Simulation summary

compound; symmetry; case; method; remark; result
MnFe₃Ag₂Al₆; I4mm; -; GGA-PBEsol; -; net moment 0.25 μB per atom
FeCo2NiN; P4/mmm; -; SevenNet-0 (machine-learned potential); without LO-TO splitting; top optical phonon 560 cm⁻¹
La₂Co₅NiCu₄; Cmmm; -; HSE06; doubtful: it includes the strain energy of another functional's geometry; energy of formation -0.19 eV per atom
Sr₂AuAg; P4/mmm; -; GGA-PBEsol; -; "resistivity times mean free path, ρλ (mean over directions) 11.64 10⁻¹⁶ Ω m²; resistivity times mean free path, ρλ (in the basal plane) 11.55 10⁻¹⁶ Ω m²; resistivity times mean free path, ρλ (along c) 11.82 10⁻¹⁶ Ω m²; Poisson's ratio (Hill average) 0.289; longitudinal speed of sound in a polycrystal 2.982 km/s; transverse speed of sound in a polycrystal 1.625 km/s"
SrGa3Al; I4mm; -; GGA-PBEsol; -; resistivity at 300 K 19.1 μΩ cm
SrRh₂P₂; P3₂21; -; optB88-vdW; -; volume 19.1 Å³ per atom
GaAl₃PAs₃; Cm; -; LDA; -; energy of formation -0.47 eV per atom
CoNiAl5; Cm; -; GGA-PBEsol; -; volume 13.6 Å³ per atom
CdSn3TeSSe2; Amm2; on the lattice of CdZn3TeSSe2; LDA; -; density of states within about 0.2 eV of the Fermi level 0.317 states/eV per atom
Pb₂CdSnSe₄; R3m; uniaxially strained by -0.8% along [0001]; MACE-MPA-0 (machine-learned potential); -; "energy relative to the unstrained cell 0.219 meV/atom; uniaxial stress, positive in tension -0.312 GPa"
Zn2SSe; P3m1; -; GLLB-SC; -; theoretical band gap 2.68 eV
CaBi₂ZrO₆; R3; at a pressure of 3 GPa; v2-sregTM; -; theoretical smallest direct gap 3.354 eV
Ba₂Rh; P3̄m1; constrained to the Ba₂Au lattice; HISS+SOC; -; "density of states within about 0.2 eV of the Fermi level 0.669 states/eV per atom; mean Fermi velocity 4.396 10⁵ m/s"
CsGaSbH; P3m1; -; SevenNet-l3i5+D3(BJ) (machine-learned potential); without LO-TO splitting; top optical phonon 1366 cm⁻¹
EuPdZnAl₂; Fmm2; -; SevenNet-l3i5 (machine-learned potential); -; volume 20.0 Å³ per atom
GeSn2Si; Cm; -; MACE-MPA-0 (machine-learned potential); -; "longitudinal speed of sound in a polycrystal 3.846 km/s; transverse speed of sound in a polycrystal 1.792 km/s; elastic Debye temperature 193.5 K"